compound & space group & theory & remark & alloy formation enthalpy from the P312 parent compounds FrAgSnF6 and FrAgSnCl6 [meV atom⁻¹] \\
\hline
AgCl4F2FrSn & C2 & PBEsol & doubtful: the cell and its end members may not have kept one structure & -23.91 \\
FrAgSnCl2F4 & C2 & r2SCAN+SOC & - & -17.56 \\